PdNb₂Se₆ (C2/m, #12), Nbᵢ⁰, 27-atom cell, chemical potentials of the pure elements / r²SCAN+rVV10 / E_form: 0.3 eV
Ta₁₅Ru (Pm3̄m, #221), Vac_Ta⁰ (site 3 of 4), 32-site supercell, μ_Ru at the Ru-rich limit / PBEsol / E_form: 3.2 eV